Calculated properties

Calculations on In2Ga3Sb5 [C2, No. 5] with SevenNet-l3i5 (machine-learned potential) yield a VRH shear modulus G of 15.68 GPa, a Young's modulus (Voigt–Reuss–Hill average) of 40.27 GPa, a ν (Hill average) of 0.284, a Vickers hardness predicted by an empirical model of 2.367 GPa, a longitudinal wave velocity of the polycrystalline aggregate of 3.108 km s⁻¹ and a polycrystalline shear wave velocity of 1.706 km s⁻¹.
Calculations on MoPtSe4 [Cmmm, No. 65] with SevenNet-l3i5 (machine-learned potential) (remark: without LO-TO splitting) yield a highest-frequency Γ mode without LO–TO splitting of 225 cm-1.
Calculations on Ta2Si3C5 [R3m, No. 160] with MACE-MPA-0 (machine-learned potential) yield a VRH shear modulus G of 55.04 GPa, a Young's modulus (Voigt–Reuss–Hill average) of 148.1 GPa, an elastic constant C11 of 263.5 GPa, an elastic constant C12 of 91.06 GPa, an elastic constant C13 of 105.2 GPa and an elastic constant C33 of 318.8 GPa.
Experiment gives TiO2 (P42/mnm) a smallest direct gap of 3.2 eV (rutile). Calculations on rutile (TiO2) with hybrid DFT (HSE06) yield a calculated direct gap E_g,dir of 3.335 eV.
Calculations on Zr2TiGeO8 [Cm, No. 8] ((100) biaxial strain, ε = +1%) with DFT (PBEsol) yield a CBM effective mass of 1.44 mₑ.
Calculations on GeSnO2 [P4mm, No. 99] with rVV10 yield a volume of 16.8 Å^3/atom.
With DFT (PBEsol), we obtain for Sc3AlN [Pm-3m, No. 221] (remark: doubtful: it includes the strain energy of another functional's geometry) an enthalpy of formation of -1.26 eV/atom.
With GFN1-xTB (tight binding), we obtain for Al5P4As [R3m] a VRH shear modulus G of 35.92 GPa, a Young's modulus (Voigt–Reuss–Hill average) of 91.82 GPa, an elastic constant C11 of 124.7 GPa, an elastic constant C12 of 45.17 GPa, an elastic constant C13 of 36.97 GPa and an elastic constant C33 of 133.3 GPa.